Compound & Symmetry & Theory & Result \\
\hline
Ca5Ir3O12 & P-62m & r2SCAN meta-GGA & ⟨ω_ph⟩ 347 cm-1; first-moment Debye temperature 667 K; largest frequency gap in the phonon band structure 16 cm-1; E_ZPE 64.6 meV per atom; mass-specific isochoric heat capacity at 298 K 0.400 kJ/(kg K) \\
CuGaSeTe & I2₁2₁2₁ & r²SCAN+rVV10 & mean phonon frequency ⟨ω⟩ for Cu atoms 125 cm-1; mean phonon frequency ⟨ω⟩ for Ga atoms 168 cm-1; mean phonon frequency ⟨ω⟩ for Te atoms 125 cm-1; mean phonon frequency ⟨ω⟩ for Se atoms 157 cm-1 \\
BaCaCo2F8 & P-1 & r²SCAN+U & mean phonon frequency ⟨ω⟩ for Ba atoms 103 cm-1; mean phonon frequency ⟨ω⟩ for Ca atoms 219 cm-1; mean phonon frequency ⟨ω⟩ for Co atoms 202 cm-1; mean phonon frequency ⟨ω⟩ for F atoms 265 cm-1 \\
NiO₆TeTi & P3̄1c & r²SCAN+U & mean phonon frequency ⟨ω⟩ for Ni atoms 177 cm-1; mean phonon frequency ⟨ω⟩ for Ti atoms 310 cm-1; mean phonon frequency ⟨ω⟩ for Te atoms 248 cm-1; mean phonon frequency ⟨ω⟩ for O atoms 477 cm-1 \\
Co₂InO₆Sn & R3 & r²SCAN+U & mean phonon frequency ⟨ω⟩ for Co atoms 268 cm-1; mean phonon frequency ⟨ω⟩ for In atoms 173 cm-1; mean phonon frequency ⟨ω⟩ for Sn atoms 211 cm-1; mean phonon frequency ⟨ω⟩ for O atoms 463 cm-1 \\
Cl₄H₃K & R3̄c & r2SCAN meta-GGA & mean phonon frequency ⟨ω⟩ for K atoms 88 cm-1; mean phonon frequency ⟨ω⟩ for H atoms 1078 cm-1; mean phonon frequency ⟨ω⟩ for Cl atoms 116 cm-1 \\
Ca2N & R-3m & r²SCAN+rVV10 & mean phonon frequency ⟨ω⟩ for Ca atoms 200 cm-1; mean phonon frequency ⟨ω⟩ for N atoms 361 cm-1 \\
Ba₂LaO₆Ta & R3̄ & r2SCAN meta-GGA & mean phonon frequency ⟨ω⟩ for Ba atoms 91 cm-1; mean phonon frequency ⟨ω⟩ for La atoms 147 cm-1; mean phonon frequency ⟨ω⟩ for Ta atoms 173 cm-1; mean phonon frequency ⟨ω⟩ for O atoms 348 cm-1 \\
FeK₂O₇P₂ & P4̄2₁m & r²SCAN+U & mean phonon frequency ⟨ω⟩ for K atoms 130 cm-1; mean phonon frequency ⟨ω⟩ for Fe atoms 199 cm-1; mean phonon frequency ⟨ω⟩ for P atoms 630 cm-1; mean phonon frequency ⟨ω⟩ for O atoms 497 cm-1 \\
AlGeRe & I4mm & r2SCAN meta-GGA & mean phonon frequency ⟨ω⟩ for Re atoms 156 cm-1; mean phonon frequency ⟨ω⟩ for Al atoms 321 cm-1; mean phonon frequency ⟨ω⟩ for Ge atoms 204 cm-1 \\
S₂Te & C2 & r²SCAN+rVV10 & mean phonon frequency ⟨ω⟩ for Te atoms 94 cm-1; mean phonon frequency ⟨ω⟩ for S atoms 222 cm-1 \\
Bi4MnS7 & C2/m & r2SCAN meta-GGA & mean phonon frequency ⟨ω⟩ for Bi atoms 73 cm-1; mean phonon frequency ⟨ω⟩ for Mn atoms 116 cm-1; mean phonon frequency ⟨ω⟩ for S atoms 199 cm-1 \\
PRuTi & P6̄2m & r2SCAN meta-GGA & mean phonon frequency ⟨ω⟩ for Ti atoms 202 cm-1; mean phonon frequency ⟨ω⟩ for Ru atoms 172 cm-1; mean phonon frequency ⟨ω⟩ for P atoms 329 cm-1 \\
Ga₃Ni₂ & P3̄m1 & r2SCAN meta-GGA & mean phonon frequency ⟨ω⟩ for Ni atoms 193 cm-1; mean phonon frequency ⟨ω⟩ for Ga atoms 166 cm-1 \\
N₄WZn₃ & Pmn2₁ & r2SCAN meta-GGA & mean phonon frequency ⟨ω⟩ for Zn atoms 174 cm-1; mean phonon frequency ⟨ω⟩ for W atoms 198 cm-1; mean phonon frequency ⟨ω⟩ for N atoms 554 cm-1 \\
GaMg₆O₈ & Fm3̄m & r2SCAN meta-GGA & mean phonon frequency ⟨ω⟩ for Mg atoms 324 cm-1; mean phonon frequency ⟨ω⟩ for Ga atoms 216 cm-1; mean phonon frequency ⟨ω⟩ for O atoms 430 cm-1 \\
F₈Mn₃Zn & C222 & r²SCAN+U & mean phonon frequency ⟨ω⟩ for Zn atoms 185 cm-1; mean phonon frequency ⟨ω⟩ for Mn atoms 196 cm-1; mean phonon frequency ⟨ω⟩ for F atoms 271 cm-1 \\
As₄Se₈Si & F4̄3m & r²SCAN+rVV10 & mean phonon frequency ⟨ω⟩ for Si atoms 331 cm-1; mean phonon frequency ⟨ω⟩ for As atoms 132 cm-1; mean phonon frequency ⟨ω⟩ for Se atoms 132 cm-1 \\
MgFe2O4 & Fd-3m & r²SCAN+U & mean phonon frequency ⟨ω⟩ for Mg atoms 340 cm-1; mean phonon frequency ⟨ω⟩ for Fe atoms 247 cm-1; mean phonon frequency ⟨ω⟩ for O atoms 441 cm-1 \\
BiLa₆O₁₂ & R3̄ & r2SCAN meta-GGA & mean phonon frequency ⟨ω⟩ for La atoms 122 cm-1; mean phonon frequency ⟨ω⟩ for Bi atoms 149 cm-1; mean phonon frequency ⟨ω⟩ for O atoms 325 cm-1 \\
Bi₄Ir₂O₁₁ & P1̄ & r2SCAN meta-GGA & mean phonon frequency ⟨ω⟩ for Bi atoms 102 cm-1; mean phonon frequency ⟨ω⟩ for Ir atoms 196 cm-1; mean phonon frequency ⟨ω⟩ for O atoms 407 cm-1 \\
Bi₂O₄Sr & C2/m & r²SCAN+rVV10 & mean phonon frequency ⟨ω⟩ for Sr atoms 135 cm-1; mean phonon frequency ⟨ω⟩ for Bi atoms 115 cm-1; mean phonon frequency ⟨ω⟩ for O atoms 370 cm-1 \\
LaCoTeO6 & P312 & r²SCAN+U & mean phonon frequency ⟨ω⟩ for La atoms 121 cm-1; mean phonon frequency ⟨ω⟩ for Co atoms 344 cm-1; mean phonon frequency ⟨ω⟩ for Te atoms 260 cm-1; mean phonon frequency ⟨ω⟩ for O atoms 469 cm-1 \\
BaOSnTe & Pnma & r²SCAN+rVV10 & mean phonon frequency ⟨ω⟩ for Ba atoms 94 cm-1; mean phonon frequency ⟨ω⟩ for Sn atoms 104 cm-1; mean phonon frequency ⟨ω⟩ for O atoms 347 cm-1; mean phonon frequency ⟨ω⟩ for Te atoms 82 cm-1 \\
La₂OSe₂ & Pnma & r²SCAN+rVV10 & mean phonon frequency ⟨ω⟩ for La atoms 119 cm-1; mean phonon frequency ⟨ω⟩ for O atoms 339 cm-1; mean phonon frequency ⟨ω⟩ for Se atoms 129 cm-1 \\
Ag₂GeSe₄Zn & I4̄ & r2SCAN meta-GGA & mean phonon frequency ⟨ω⟩ for Ag atoms 72 cm-1; mean phonon frequency ⟨ω⟩ for Zn atoms 140 cm-1; mean phonon frequency ⟨ω⟩ for Ge atoms 195 cm-1; mean phonon frequency ⟨ω⟩ for Se atoms 150 cm-1 \\
Ti6Pd7Al16 & Fm-3m & r2SCAN meta-GGA & mean phonon frequency ⟨ω⟩ for Ti atoms 184 cm-1; mean phonon frequency ⟨ω⟩ for Pd atoms 144 cm-1; mean phonon frequency ⟨ω⟩ for Al atoms 286 cm-1 \\
Ba3Cu2O4F2 & I4/mmm & r2SCAN meta-GGA & ⟨ω_ph⟩ 223 cm-1; first-moment Debye temperature 427 K; largest frequency gap in the phonon band structure 0 cm-1; E_ZPE 41.4 meV per atom; mass-specific isochoric heat capacity at 298 K 0.382 kJ/(kg K) \\
CaCr₂Se₄ & P2/m & r2SCAN meta-GGA & mean phonon frequency ⟨ω⟩ for Ca atoms 167 cm-1; mean phonon frequency ⟨ω⟩ for Cr atoms 218 cm-1; mean phonon frequency ⟨ω⟩ for Se atoms 149 cm-1 \\
Mg2InSbO6 & R3 & r2SCAN meta-GGA & mean phonon frequency ⟨ω⟩ for Mg atoms 331 cm-1; mean phonon frequency ⟨ω⟩ for In atoms 175 cm-1; mean phonon frequency ⟨ω⟩ for Sb atoms 243 cm-1; mean phonon frequency ⟨ω⟩ for O atoms 460 cm-1 \\
scheelite-type KO₄Ru & - & r2SCAN meta-GGA & mean phonon frequency ⟨ω⟩ for K atoms 120 cm-1; mean phonon frequency ⟨ω⟩ for Ru atoms 249 cm-1; mean phonon frequency ⟨ω⟩ for O atoms 394 cm-1 \\
Ba2CuWO6 & I4/mmm & r2SCAN meta-GGA & mean phonon frequency ⟨ω⟩ for Ba atoms 107 cm-1; mean phonon frequency ⟨ω⟩ for Cu atoms 194 cm-1; mean phonon frequency ⟨ω⟩ for W atoms 192 cm-1; mean phonon frequency ⟨ω⟩ for O atoms 403 cm-1 \\